Calculated properties

H-covered Ru(0001) (θ = 1 ML, fcc sites), surface Ru atom (bonded to 2 H and 9 Ru; level with the adsorbate-free surface's top heavy atom; one of 3 alike) beside reacted NEt3 (turned into C6H16N (with H from the slab, with no bond to the surface)), surface coverage 0.99 nm⁻²; RPBE ΔSCF on r2SCAN+rVV10 geometries (remark: its lab check passed, but had no case like this; other products may be lower); Ru 3d5/2 binding energy (referenced to the Fermi level, calibrated to one measured line): 279.72 eV; E_B(Ru 3d5/2) − E_B(substrate Ru 3d5/2): -0.27 eV